Relaxed structures from a DFT study of these cases:
- N on O's site near the interface of amorphous HfO2 on amorphous InGaZn4O7
- N on O's site with added H near the interface of amorphous HfO2 on amorphous InGaZn4O7

They can include metastable forms and reference structures, such as a clean host or a free molecule. Learned potentials proposed many of the starting structures, and made any amorphous part.

A periodic cell (Ga11Hf40In11NO156Zn44, charge +5), relaxed in r2SCAN:
263
Lattice="11 0 0 0 11 0 0 0 26.5684" pbc="T T T"
O 4.352 8.56 0.155
In 2.289 2.547 0.49
O 2.824 6.429 0.614
O 10.929 7.062 0.576
O 9.676 9.477 0.839
Zn 0.141 10.86 0.903
O 6.747 8.999 1.015
Zn 7.24 7.079 1.087
Zn 5.665 1.69 1.199
O 1.353 4.266 1.199
Zn 2.654 8.331 1.247
O 6.109 5.483 1.352
In 8.02 10.56 1.482
O 1.688 9.882 1.617
O 4.977 10.901 1.557
Zn 4.331 5.961 1.813
Zn 10.15 7.979 2.12
O 10.462 1.146 2.163
Zn 3.172 10.931 2.242
O 2.509 1.809 2.428
O 5.36 3.042 2.502
Zn 5.354 9.109 2.474
O 8.713 3.776 2.614
Zn 6.789 4.263 2.719
Zn 1.508 5.313 2.718
O 8.473 7.036 2.735
O 4.069 7.7 2.764
O 7.562 0.979 2.92
Ga 9.079 2.038 3.001
Zn 0.837 1.617 3.483
O 3.331 5.198 3.454
O 0.131 6.325 3.548
In 3.746 2.996 3.753
In 9.161 5.367 3.869
O 10.099 9.067 3.931
O 6.569 9.541 3.933
Zn 8.098 8.39 4.1
O 3.917 10.64 4.082
Zn 5.927 0.407 4.185
Ga 3.543 6.874 4.346
O 9.995 1.798 4.636
O 7.156 4.916 4.614
Ga 0.266 7.794 4.707
O 2.078 8.171 4.672
O 1.938 2.919 4.884
Zn 10.141 10.815 4.927
O 5.12 2.051 5.096
Ga 2.611 9.953 5.084
O 1.171 0.181 5.178
Zn 6.477 3.345 5.516
O 10.063 4.729 5.704
O 4.741 7.34 5.697
Zn 1.024 4.489 5.795
Zn 5.903 8.986 5.764
O 7.536 7.777 5.906
O 2.442 5.746 6.144
Zn 6.447 6.127 6.084
Zn 9.6 2.836 6.245
Ga 1.557 1.676 6.263
O 10.515 7.623 6.324
O 6.119 10.825 6.438
O 9.085 10.605 6.529
Zn 4.774 1.172 6.842
O 5.405 4.534 6.831
Zn 3.038 7.548 6.796
O 3.061 9.469 6.821
O 7.783 2.434 6.856
Zn 8.936 8.75 6.878
O 0.417 2.834 7.101
Ga 7.659 0.546 7.199
Zn 3.595 4.704 7.287
In 9.719 6.039 7.375
O 2.868 1.182 7.475
O 7.739 5.473 7.812
Ga 2.59 10.467 8.268
In 6.652 3.757 8.421
O 1.352 7.525 8.365
O 5.349 2.082 8.488
O 9.068 7.825 8.63
O 3.353 6.942 8.772
Zn 0.771 3.491 8.942
O 10.768 5.17 8.913
O 7.692 0.351 9.046
O 2.78 4.09 8.965
O 0.907 10.312 8.971
N 2.049 6.961 9.153
O 6.102 8.239 9.179
Zn 3.621 2.335 9.37
In 7.305 6.641 9.496
O 3.863 10.262 9.557
In 10.265 9.016 9.839
Zn 4.377 8.468 9.976
O 10.877 2.19 10.065
O 5.665 5.135 10.055
Zn 6.307 1.447 10.174
O 7.518 3.115 10.307
In 6.976 9.746 10.29
Ga 0.809 0.513 10.42
Zn 8.957 1.498 10.437
In 3.631 5.394 10.523
Ga 10.469 5.944 10.532
O 2.371 1.504 10.654
O 10.123 10.828 10.851
O 8.593 5.95 10.966
O 0.209 7.559 10.956
O 4.737 2.162 11.182
O 8.483 8.715 11.291
Zn 5.921 3.723 11.536
O 3.724 7.358 11.526
In 3.741 0.058 11.572
O 7.331 0.344 11.629
O 5.299 9.521 11.731
Zn 8.681 4.141 11.755
O 10.806 4.71 11.834
Zn 1.83 8.212 11.845
O 1.796 10.163 11.837
Zn 0.05 2.794 11.969
O 2.634 4.621 12.121
O 9.205 2.268 12.337
Zn 2.846 2.659 12.276
Zn 8.957 10.351 12.364
Zn 8.339 7.242 12.55
Ga 4.993 8.049 12.8
O 1.104 1.802 13.225
Zn 6.33 0.104 13.305
O 5.284 4.202 13.275
Zn 0.506 5.738 13.305
O 6.504 7.15 13.373
O 4.407 0.588 13.512
Zn 1 10.863 13.546
O 1.474 7.427 13.565
O 8.302 4.394 13.69
Zn 3.531 4.957 13.831
O 10.164 10.081 13.815
O 9.653 6.778 13.895
Ga 8.459 2.547 14.023
O 6.751 1.909 14.096
Zn 6.569 5.242 14.161
O 3.111 2.987 14.279
O 7.292 9.741 14.336
Zn 10.733 8.303 14.389
O 4.427 8.507 14.505
O 0.053 4.417 14.745
Hf 4.988 2.412 14.861
O 2.037 10.056 15.002
Hf 1.213 2.808 15.083
Zn 3.993 10.451 15.065
O 9.446 1.622 15.263
Hf 2.503 7.844 15.343
Hf 9.353 5.385 15.437
O 3.126 5.932 15.413
Hf 6.685 8.06 15.541
Hf 8.887 10.493 15.491
O 7.373 6.112 15.711
O 5.202 3.984 16.077
O 0.645 7.698 16.061
O 4.776 0.908 16.207
O 8.554 8.485 16.192
O 0.872 1.359 16.315
O 8.25 3.88 16.253
O 10.491 9.972 16.537
O 7.64 0.538 16.672
O 2.107 3.584 16.723
O 5.88 9.24 16.935
O 5.335 6.649 16.997
O 3.013 8.928 17.032
Hf 1.455 10.479 17.061
Hf 8.849 2.203 17.305
Hf 3.525 4.936 17.255
O 9.811 6.104 17.25
Hf 6.693 4.837 17.47
Hf 10.26 8.091 17.554
Hf 5.925 0.217 17.783
O 10.326 3.55 18.025
Hf 4.527 8.049 18.164
O 2.264 0.767 18.311
O 10.165 0.982 18.319
Hf 1.082 2.367 18.328
O 7.332 2.987 18.393
O 3.027 6.488 18.484
O 4.992 4.419 18.574
O 0.631 9.339 18.59
O 7.705 5.98 18.835
O 8.887 8.74 18.997
O 4.796 9.973 18.978
O 2.429 3.925 19.109
O 7.481 0.394 19.159
Hf 9.649 5.184 19.218
O 5.155 1.59 19.261
O 0.264 6.893 19.352
Hf 9.316 10.738 19.674
O 5.616 7.512 19.849
Hf 4.2 3.282 20.099
Hf 1.82 5.669 20.176
O 0.69 1.926 20.324
Hf 7.691 7.682 20.279
Hf 7.246 2.11 20.445
O 8.73 3.725 20.433
O 0.121 4.559 20.495
Hf 1.068 8.789 20.453
Hf 4.365 0.043 20.588
O 2.442 10.291 20.665
O 9.039 1.261 20.968
O 8.993 6.403 21.024
O 2.607 7.525 21.018
O 10.871 10.351 21.034
O 5.908 3.557 21.121
O 3.349 1.738 21.179
O 3.411 4.854 21.337
Hf 10.252 2.878 21.442
O 8.347 9.586 21.368
O 6.161 0.58 21.496
Hf 4.691 7.427 21.71
Hf 1.549 0.775 21.779
O 4.766 9.475 21.874
O 10.94 7.946 22.078
O 6.749 7.967 22.174
O 1.218 5.771 22.405
O 1.316 2.941 22.641
O 5.669 5.947 22.719
Hf 9.994 6.073 22.744
Hf 6.646 10.018 22.661
O 7.594 2.491 22.785
Hf 9.959 9.862 22.88
Hf 6.37 4.098 23.043
O 1.414 9.662 23.009
O 10.821 0.974 23.052
O 10.117 3.99 23.146
Hf 2.594 4.342 23.176
Hf 1.627 7.614 23.367
O 4.478 3.426 23.545
O 3.67 7.558 23.46
O 2.587 0.794 23.61
O 8.111 5.418 23.628
O 8.954 8.019 23.716
O 8.27 10.761 23.724
Hf 7.03 7.106 24.139
O 5.694 0.571 24.28
Hf 0.244 2.47 24.489
O 0.008 6.755 24.549
Hf 7.657 1.486 24.579
Hf 4.059 1.718 24.596
O 6.108 8.934 24.554
O 2.421 5.738 24.72
O 10.677 9.77 24.873
Hf 1.758 10.4 24.904
O 2.22 3.101 25.006
Zn 8.898 4.123 24.975
O 6.896 3.455 25.095
O 9.384 2.093 25.224
O 5.558 6.097 25.325
O 2.075 8.428 25.282
Hf 3.868 7.133 25.438
O 10.758 4.206 25.624
Hf 9.846 8.098 25.668
O 3.589 -0.001 25.782
O 0.959 1.036 26.033
O 8.13 7.097 25.953
Hf 5.451 10.145 26.106
Hf 0.983 5.617 26.224
Zn 5.688 4.348 26.309
O 4.429 2.665 26.448
O 7.011 0.654 26.523

A periodic cell (Ga11Hf40In11NO156Zn44, charge +3, net moment 2 μB), relaxed in r2SCAN:
263
Lattice="11 0 0 0 11 0 0 0 26.5684" pbc="T T T"
O 4.333 8.538 0.154
In 2.28 2.529 0.508
O 2.817 6.4 0.613
O 10.908 7.044 0.555
O 9.655 9.46 0.844
Zn 0.119 10.845 0.93
O 6.706 8.969 1.017
Zn 7.233 7.065 1.104
Zn 5.686 1.664 1.227
O 1.327 4.248 1.194
O 6.102 5.473 1.341
Zn 2.678 8.292 1.333
O 1.716 9.883 1.523
In 7.979 10.504 1.537
O 4.97 10.88 1.558
Zn 4.33 5.934 1.856
O 10.512 1.194 2.142
Zn 10.155 7.946 2.127
Zn 3.165 10.917 2.27
O 2.528 1.796 2.437
O 5.361 3.054 2.473
Zn 5.323 9.084 2.527
O 8.732 3.788 2.581
Zn 6.804 4.255 2.717
Zn 1.487 5.286 2.729
O 8.46 7.034 2.726
O 4.043 7.661 2.796
O 7.56 1.021 2.872
Ga 9.102 2.047 2.972
O 3.313 5.163 3.431
Zn 0.85 1.631 3.515
O 0.116 6.368 3.489
In 3.765 3.003 3.762
In 9.177 5.363 3.868
O 10.096 9.094 3.909
O 6.633 9.579 3.88
Zn 8.14 8.388 4.117
O 3.937 10.579 4.093
Zn 5.956 0.417 4.202
Ga 3.45 6.831 4.421
O 9.987 1.788 4.621
O 7.177 4.911 4.598
O 2.046 8.21 4.559
Ga 0.263 7.814 4.696
O 1.953 2.906 4.887
Zn 10.153 10.815 4.952
O 5.144 2.04 5.081
Ga 2.609 9.916 5.101
O 1.191 0.179 5.186
Zn 6.497 3.346 5.525
O 4.793 7.372 5.627
O 10.126 4.728 5.683
Zn 5.938 9.006 5.726
Zn 1.102 4.505 5.79
O 7.543 7.797 5.904
O 2.509 5.836 6.031
Zn 6.46 6.132 6.067
Zn 9.629 2.844 6.233
Ga 1.588 1.669 6.282
O 10.47 7.624 6.283
O 6.145 10.832 6.425
O 9.103 10.6 6.553
Zn 4.796 1.184 6.842
O 5.429 4.532 6.806
O 2.997 9.396 6.845
O 7.809 2.437 6.853
Zn 8.931 8.746 6.916
Zn 3.313 7.521 6.966
O 0.433 2.825 7.098
Ga 7.681 0.553 7.216
Zn 3.654 4.898 7.373
In 9.749 6.027 7.363
O 2.898 1.135 7.48
O 7.757 5.487 7.792
Ga 2.587 10.434 8.287
In 6.67 3.77 8.414
O 1.227 7.477 8.372
O 5.379 2.077 8.491
O 3.816 6.717 8.629
O 9.113 7.804 8.655
Zn 0.798 3.506 8.923
O 2.758 4.047 8.916
O 10.73 5.143 8.936
O 0.898 10.331 8.982
O 7.723 0.363 9.064
O 6.195 8.3 9.207
Zn 3.642 2.345 9.344
N 1.815 7.229 9.353
In 7.295 6.631 9.483
O 3.871 10.173 9.565
Zn 4.332 8.309 9.691
In 10.228 9.061 9.867
O 10.91 2.22 10.073
O 5.705 5.109 10.085
Zn 6.344 1.481 10.186
O 7.575 3.12 10.289
Ga 0.828 0.54 10.414
Zn 8.989 1.541 10.392
In 3.594 5.489 10.36
In 6.959 9.785 10.356
Ga 10.44 5.947 10.535
O 2.408 1.492 10.645
O 10.145 10.877 10.87
O 8.579 5.973 10.996
O 0.194 7.568 10.964
O 4.76 2.156 11.185
O 8.512 8.78 11.344
In 3.753 0.03 11.547
Zn 5.857 3.765 11.528
O 3.757 7.427 11.493
O 7.366 0.405 11.659
Zn 8.656 4.141 11.745
Zn 1.88 8.222 11.791
O 1.798 10.174 11.848
O 10.817 4.738 11.854
O 5.372 9.633 11.871
Zn 0.067 2.826 11.965
O 2.735 4.645 12.032
Zn 2.89 2.684 12.235
O 9.229 2.284 12.347
Zn 8.979 10.451 12.376
Zn 8.335 7.279 12.546
Ga 4.988 8.077 12.765
O 1.107 1.823 13.228
Zn 6.294 0.086 13.282
O 5.303 4.171 13.326
Zn 0.483 5.782 13.314
O 6.497 7.174 13.377
O 4.36 0.652 13.519
O 1.473 7.459 13.543
Zn 1.012 10.884 13.532
O 8.306 4.397 13.703
Zn 3.532 4.99 13.772
O 10.165 10.115 13.834
O 9.642 6.802 13.909
Ga 8.448 2.541 14.008
O 6.753 1.884 14.133
Zn 6.578 5.272 14.137
O 3.094 3.039 14.27
Zn 10.74 8.331 14.365
O 7.275 9.756 14.374
O 4.422 8.518 14.5
Hf 4.975 2.421 14.838
O 0.052 4.442 14.761
O 2.032 10.067 15.005
Zn 3.985 10.47 15.036
Hf 1.211 2.826 15.072
O 9.427 1.638 15.278
Hf 2.506 7.849 15.319
Hf 9.34 5.394 15.434
O 3.125 5.936 15.393
Hf 6.681 8.079 15.528
Hf 8.877 10.503 15.497
O 7.358 6.126 15.714
O 0.64 7.711 16.047
O 5.181 3.966 16.11
O 4.769 0.907 16.21
O 8.552 8.492 16.201
O 0.872 1.37 16.313
O 8.237 3.902 16.28
O 10.483 9.984 16.55
O 7.636 0.533 16.698
O 2.097 3.591 16.733
O 5.304 6.62 17.013
O 3.001 8.914 17.029
O 5.874 9.223 16.952
Hf 1.45 10.478 17.05
Hf 3.525 4.936 17.243
Hf 8.835 2.211 17.303
O 9.807 6.107 17.253
Hf 6.672 4.836 17.469
Hf 10.257 8.093 17.543
Hf 5.905 0.211 17.78
O 10.317 3.55 18.029
Hf 4.508 8.039 18.164
O 2.25 0.761 18.315
O 10.143 0.985 18.326
Hf 1.073 2.364 18.325
O 7.309 2.972 18.398
O 3.013 6.476 18.493
O 4.975 4.421 18.595
O 0.637 9.326 18.583
O 7.694 5.976 18.837
O 8.888 8.731 19.003
O 4.766 9.968 18.974
O 2.413 3.908 19.123
O 7.452 0.37 19.178
Hf 9.637 5.184 19.218
O 5.136 1.582 19.266
O 0.255 6.884 19.359
Hf 9.295 10.733 19.675
O 5.606 7.514 19.849
Hf 4.186 3.274 20.103
Hf 1.809 5.656 20.18
O 0.68 1.914 20.328
Hf 7.681 7.68 20.282
Hf 7.229 2.1 20.449
O 8.717 3.716 20.43
Hf 1.053 8.777 20.448
O 0.108 4.548 20.492
Hf 4.35 0.032 20.591
O 2.426 10.281 20.671
O 9.022 1.254 20.97
O 8.979 6.397 21.027
O 2.594 7.519 21.019
O 10.855 10.339 21.03
O 5.893 3.541 21.131
O 3.335 1.725 21.191
O 3.401 4.847 21.343
Hf 10.24 2.868 21.443
O 8.332 9.577 21.369
O 6.143 0.57 21.5
Hf 4.679 7.413 21.712
Hf 1.533 0.762 21.787
O 4.749 9.466 21.878
O 10.928 7.937 22.074
O 6.733 7.962 22.177
O 1.207 5.759 22.4
O 1.302 2.933 22.647
O 5.67 5.929 22.695
Hf 6.63 10.012 22.671
O 7.577 2.478 22.794
Hf 9.98 6.065 22.751
Hf 9.949 9.848 22.884
O 10.796 0.972 23.039
O 1.396 9.656 23.019
O 10.098 3.989 23.134
Hf 6.357 4.082 23.059
Hf 2.582 4.33 23.184
Hf 1.618 7.604 23.365
O 4.464 3.413 23.548
O 3.663 7.527 23.46
O 2.551 0.789 23.628
O 8.097 5.407 23.637
O 8.938 8.011 23.713
O 8.261 10.753 23.721
Hf 7.011 7.095 24.143
O 5.683 0.561 24.271
Hf 0.245 2.444 24.498
O 10.991 6.747 24.539
Hf 7.642 1.465 24.601
Hf 4.045 1.7 24.605
O 6.102 8.927 24.554
O 2.398 5.723 24.715
O 10.661 9.758 24.874
Hf 1.75 10.378 24.931
O 2.216 3.092 25.014
Zn 8.892 4.104 24.968
O 6.885 3.439 25.105
O 9.376 2.082 25.218
O 5.537 6.07 25.302
O 2.063 8.4 25.267
Hf 3.846 7.11 25.455
O 10.755 4.19 25.603
Hf 9.827 8.088 25.674
O 3.585 10.975 25.772
O 0.945 1.025 26.025
O 8.108 7.092 25.95
Hf 5.44 10.121 26.126
Hf 0.974 5.6 26.23
Zn 5.676 4.325 26.331
O 4.423 2.631 26.446
O 7.013 0.611 26.521

A periodic cell (Ga11HHf40In11NO156Zn44, charge +6), relaxed in r2SCAN:
264
Lattice="11 0 0 0 11 0 0 0 26.5684" pbc="T T T"
O 4.386 8.541 0.201
In 2.352 2.552 0.515
O 10.926 7.042 0.61
O 2.79 6.453 0.753
O 9.691 9.454 0.767
Zn 0.16 10.806 0.78
Zn 7.3 7.103 1.118
O 6.807 9.026 1.098
Zn 5.737 1.698 1.246
O 1.341 4.227 1.169
O 6.185 5.487 1.362
Zn 2.738 8.392 1.365
In 8.115 10.618 1.467
O 4.999 10.916 1.563
O 1.712 9.944 1.662
Zn 4.446 6.029 1.861
O 10.234 0.927 2.081
Zn 10.175 8.063 2.086
Zn 3.214 -0.001 2.249
Zn 1.729 5.454 2.511
O 2.441 1.878 2.558
O 5.356 3.047 2.551
O 8.741 3.791 2.561
Zn 5.429 9.16 2.566
Zn 6.803 4.261 2.745
O 8.594 7.017 2.767
O 4.16 7.724 2.834
O 7.489 1.051 2.869
Ga 9.04 2.054 2.964
Zn 0.737 1.358 3.298
O 3.441 5.207 3.454
O 0.373 6.112 3.757
In 3.788 3.023 3.858
In 9.251 5.322 3.857
O 10.203 9.047 3.886
O 6.682 9.586 4.015
O 4.011 10.662 4.049
Zn 5.966 0.437 4.144
Zn 8.175 8.377 4.115
Ga 3.568 6.889 4.421
O 10.088 1.823 4.516
O 2.127 8.281 4.524
O 7.245 4.865 4.632
Ga 0.371 7.794 4.677
Zn 10.242 10.819 4.887
Ga 2.682 9.995 5.037
O 1.293 0.31 5.094
O 5.194 1.984 5.16
O 2.352 3.267 5.443
Zn 1.09 4.892 5.388
Zn 6.543 3.3 5.542
O 10.155 4.668 5.717
O 4.91 7.387 5.689
O 7.681 7.716 5.922
Zn 6.082 9.011 5.852
O 2.588 6.003 5.994
Zn 6.477 6.093 6.04
Zn 9.666 2.771 6.218
Ga 1.63 1.754 6.298
O 10.576 7.595 6.277
O 9.142 10.6 6.407
O 6.22 10.765 6.672
O 5.372 4.475 6.786
O 3.128 9.506 6.769
Zn 4.868 1.107 6.923
O 7.838 2.422 6.894
Zn 3.378 7.61 6.897
Zn 9.059 8.777 6.86
Zn 3.461 4.503 6.953
O 0.266 2.442 7.242
Ga 7.801 0.54 7.253
In 9.668 6.049 7.282
O 2.935 1.156 7.517
O 7.718 5.47 7.787
O 1.423 7.694 8.176
Ga 2.573 10.422 8.241
In 6.579 3.79 8.428
O 5.37 2.048 8.635
O 9.1 7.86 8.635
Zn 0.652 3.556 8.786
O 2.643 4.093 8.768
O 3.293 6.895 8.806
O 0.838 10.379 8.841
O 10.713 5.253 8.875
O 8.119 0.214 9.047
N 2.01 7.112 9.046
O 6.094 8.37 9.085
Zn 3.46 2.336 9.215
In 7.256 6.746 9.377
O 3.756 10.069 9.573
O 5.634 5.321 9.934
In 10.128 9.171 9.857
Zn 4.426 8.314 10.034
Ga 0.714 0.725 10.122
O 10.759 2.333 10.051
H 0.926 7.254 10.231
In 6.893 9.904 10.221
Zn 8.804 1.583 10.323
O 7.461 3.246 10.396
Zn 5.887 1.829 10.527
In 3.53 5.137 10.476
Ga 10.214 5.855 10.5
O 2.381 1.38 10.612
O 0.185 7.466 10.849
O 10.305 10.889 10.925
O 4.352 3.035 11.026
O 8.434 6.125 10.987
O 8.454 9.018 11.367
O 6.834 0.539 11.468
O 3.745 7.159 11.546
Zn 5.914 4.209 11.557
In 3.587 10.818 11.561
O 5.254 9.382 11.715
Zn 8.519 4.235 11.79
O 10.522 4.603 11.798
Zn 10.838 2.667 12.028
O 1.806 9.912 11.997
Zn 2.021 8.068 12.057
O 2.336 4.711 12.172
Zn 2.748 2.66 12.258
O 9.079 1.834 12.404
Zn 9.057 10.728 12.388
Zn 8.263 7.491 12.581
Ga 4.973 7.95 12.828
O 1.061 1.775 13.2
Zn 0.63 5.506 13.168
Zn 6.262 0.049 13.291
O 5.224 4.337 13.307
O 4.327 0.626 13.354
O 6.493 7.135 13.441
Zn 0.949 10.812 13.535
O 1.385 7.264 13.619
O 8.245 4.28 13.673
Zn 3.441 4.983 13.823
O 10.129 10.032 13.846
O 9.522 6.76 13.867
O 6.647 1.88 14.071
Ga 8.371 2.459 14.051
O 3.069 2.999 14.245
Zn 6.553 5.219 14.266
Zn 10.683 8.214 14.342
O 7.223 9.736 14.338
O 4.319 8.503 14.467
O 0.025 4.367 14.688
Hf 4.924 2.421 14.871
O 2.003 10.046 15.03
Zn 3.93 10.472 14.962
Hf 1.189 2.776 15.086
O 9.421 1.583 15.263
Hf 9.355 5.375 15.411
Hf 2.46 7.83 15.392
O 3.102 5.925 15.452
Hf 8.849 10.453 15.497
Hf 6.654 8.029 15.579
O 7.383 6.081 15.754
O 4.725 0.874 16.146
O 5.199 3.968 16.082
O 0.587 7.736 16.057
O 8.258 3.851 16.232
O 8.507 8.468 16.209
O 0.834 1.339 16.319
O 10.421 9.978 16.602
O 7.602 0.547 16.653
O 2.103 3.553 16.712
O 5.835 9.251 16.925
O 5.342 6.673 16.985
O 2.963 8.88 17.077
Hf 1.409 10.459 17.072
O 9.818 6.08 17.223
Hf 8.85 2.182 17.306
Hf 3.508 4.917 17.274
Hf 6.709 4.816 17.491
Hf 10.228 8.073 17.572
Hf 5.9 0.215 17.765
O 10.329 3.544 18.023
Hf 4.519 8.045 18.18
O 2.247 0.745 18.301
O 10.168 0.989 18.345
Hf 1.073 2.349 18.335
O 7.338 2.984 18.392
O 3.031 6.467 18.507
O 4.996 4.416 18.575
O 0.596 9.32 18.616
O 7.72 5.964 18.839
O 8.856 8.724 19.006
O 4.805 9.963 18.987
O 7.484 0.387 19.136
O 2.43 3.915 19.103
O 5.152 1.58 19.247
Hf 9.665 5.172 19.215
O 0.253 6.86 19.346
Hf 9.314 10.716 19.674
O 5.612 7.494 19.865
Hf 4.205 3.273 20.102
Hf 1.824 5.652 20.195
O 0.698 1.922 20.336
Hf 7.687 7.666 20.3
Hf 7.256 2.092 20.44
O 8.739 3.704 20.43
O 0.121 4.552 20.522
Hf 1.078 8.786 20.469
Hf 4.377 0.031 20.596
O 2.45 10.284 20.656
O 9.04 1.236 20.976
O 8.992 6.385 21.037
O 2.609 7.508 21.046
O 10.876 10.342 21.043
O 5.918 3.538 21.12
O 3.357 1.729 21.17
O 3.414 4.829 21.347
Hf 10.249 2.86 21.449
O 8.349 9.569 21.376
O 6.173 0.566 21.495
Hf 4.695 7.417 21.732
Hf 1.564 0.769 21.779
O 4.764 9.467 21.896
O 10.952 7.928 22.086
O 6.746 7.96 22.197
O 1.241 5.751 22.438
O 1.336 2.93 22.657
O 5.681 5.93 22.731
Hf 10.003 6.052 22.743
Hf 6.65 10.011 22.678
O 7.619 2.482 22.789
Hf 9.964 9.852 22.88
Hf 6.386 4.082 23.039
O 1.458 9.637 22.992
O 10.851 0.952 23.07
O 10.124 3.968 23.153
Hf 2.615 4.325 23.201
Hf 1.644 7.601 23.372
O 3.689 7.514 23.498
O 2.638 0.775 23.595
O 4.5 3.409 23.557
O 8.121 5.41 23.637
O 8.962 8.005 23.72
O 8.288 10.748 23.727
Hf 7.025 7.091 24.155
O 5.72 0.559 24.286
Hf 0.261 2.46 24.496
Hf 7.678 1.474 24.581
Hf 4.087 1.701 24.61
O 0.025 6.738 24.557
O 6.139 8.932 24.584
O 2.44 5.701 24.79
O 10.715 9.75 24.862
Hf 1.799 10.386 24.879
O 2.245 3.069 25.014
Zn 8.897 4.106 24.976
O 6.91 3.444 25.102
O 9.408 2.062 25.238
O 2.099 8.421 25.289
O 5.545 6.097 25.35
Hf 3.846 7.12 25.491
O 10.746 4.195 25.62
Hf 9.854 8.076 25.649
O 3.619 10.973 25.784
O 1.009 1.026 26.041
O 8.137 7.088 25.962
Hf 5.484 10.133 26.138
Hf 0.958 5.597 26.226
Zn 5.722 4.354 26.319
O 7.04 0.649 26.524
O 4.458 2.647 26.483
